Computed values

* LaY2BiTe2 in C2/m: r2SCAN transverse acoustic velocity v<sub>T</sub> in polycrystalline form 2.087 km s⁻¹, θ<sub>D</sub>^el 218.8 K
* ZnCdS<sub>2</sub> in #26, (010)-oriented surface, film thickness 20.6 Å: HSE06 nearest-neighbor distance averaged over all atoms 2.391 Å, distance between the top and bottom atomic planes of the slab 18.70 Å, minimum distance between any two atoms 2.347 Å